DFT results

compound & case & functional & smallest bonded Hf–O distance [Å] & maximum bond distance r$_{max}$(Hf–O) [Å] & r(Hf_surf–O_ads) [Å] \\
\hline
hydroxyl-covered monoclinic HfO$_2$($\bar{1}$11) with OH densities of 2.3 nm⁻² (terminal) and 2.3 nm⁻² (bridging) & surface Hf atom (bonded to 6 O, and to O of the adsorbate; 1.6 Å below the adsorbate-free surface's top heavy atom; one of 2 alike) beside intact adsorbed RuO4, coverage 0.76 per nm² & r2SCAN+rVV10 & 2.02 & 2.24 & 2.14 \\